Simulation summary

At the SG4 level, a tetragonal TiIrCoAl(110) slab (space group P4mm, #99) (6.4 Å film) shows a work function of 4.72 eV.
At the MS-PBEl level, an orthorhombic CuPS(010) slab (space group Pnma, #62) (8.8 Å film) shows a work function of 5.00 eV.